NiInSn in Ima2, on the lattice of AgInSn by LDA -> electronic DOS in a window of about ±0.2 eV centered on the Fermi energy 0.734 states/eV per atom
Zn4WTi in F-43m by HSE12 -> electronic DOS in a window of about ±0.2 eV centered on the Fermi energy 0.347 states/eV per atom
Zr4PtCu in I422 by HSE06 -> electronic DOS in a window of about ±0.2 eV centered on the Fermi energy 0.739 states/eV per atom
ZnMnSn in P4/nmm by HSE06 (remark: not the ground state) -> electronic DOS in a window of about ±0.2 eV centered on the Fermi energy 0.313 states/eV per atom, degree of spin polarisation around E_F -18.86 %, Hill shear modulus 32.68 GPa, Hill-averaged Young's modulus 82.78 GPa, elastic stiffness constant C11 103.0 GPa, elastic stiffness constant C12 26.17 GPa
CoHfGe2Si2 in R3m by r2SCAN+rVV10 -> electronic DOS in a window of about ±0.2 eV centered on the Fermi energy 0.248 states/eV per atom
B20 AlPd, +2% (001) biaxial strain by HSEsol -> electronic DOS in a window of about ±0.2 eV centered on the Fermi energy 0.210 states/eV per atom, E(ε) − E(0) 10.36 meV/atom, average in-plane stress (σ_xx + σ_yy)/2 (tensile > 0) 5.637 GPa
CoB in Cmcm, [010], [100] shear strain component = +3.38% by HSE06 -> electronic DOS in a window of about ±0.2 eV centered on the Fermi energy 0.178 states/eV per atom, avg. Fermi velocity v_F 4.631 10⁵ m/s, E(ε) − E(0) 4.900 meV/atom, σ_shear 6.173 GPa
β-AgMgSb, +0.75% (100) biaxial strain by optB88-vdW -> electronic DOS in a window of about ±0.2 eV centered on the Fermi energy 0.150 states/eV per atom, E(ε) − E(0) 0.662 meV/atom, average in-plane stress (σ_xx + σ_yy)/2 (tensile > 0) 0.641 GPa
CuPdPtHf in I-4m2, +1.6% (001) biaxial strain by AM05 -> electronic DOS in a window of about ±0.2 eV centered on the Fermi energy 0.369 states/eV per atom, avg. Fermi velocity v_F 5.525 10⁵ m/s, average in-plane stress (σ_xx + σ_yy)/2 (tensile > 0) 3.962 GPa
GaZn2Zr in I4/mmm, constrained to the ZrAu2Ga lattice by PBEsol -> electronic DOS in a window of about ±0.2 eV centered on the Fermi energy 0.533 states/eV per atom, avg. Fermi velocity v_F 5.028 10⁵ m/s, free-carrier plasma energy averaged over all directions 4.936 eV, intraband plasma frequency ω_p (E ∥ ab) 4.607 eV, c-axis Drude plasma frequency 5.534 eV, direction-averaged ρλ 11.67 10⁻¹⁶ Ω m²
In2Au2Sb in P-3m1, ε_[11-20] = -4.5%, uniaxial by PBEsol -> electronic DOS in a window of about ±0.2 eV centered on the Fermi energy 0.391 states/eV per atom
ZnYScAl in F-43m by PBEsol -> electronic DOS in a window of about ±0.2 eV centered on the Fermi energy 0.622 states/eV per atom, avg. Fermi velocity v_F 3.436 10⁵ m/s, Hill shear modulus 43.52 GPa, Hill-averaged Young's modulus 109.1 GPa, elastic stiffness constant C11 101.0 GPa, elastic stiffness constant C12 59.99 GPa